DFT results

Within DFT (r2SCAN), BiCaF$_6$ in R-3, No. 148 is found to have a modulus of rigidity (G) of 9.8 GPa, a Young's modulus E of 19.8 GPa, a Poisson's ratio of 0.01, a density of 4.26 g cm⁻³, an inverse volume compressibility of 2.2 GPa and an A^U of 19.
Ge$_2$Ru$_2$Sm in I4/mmm, No. 139 was studied in DFT (r2SCAN), where its modulus of rigidity (G) equals 69.1 GPa, its Young's modulus E equals 178 GPa, its Poisson's ratio equals 0.29, its density equals 9.20 g cm⁻³, its inverse volume compressibility equals 141 GPa and its A^U equals 0.14.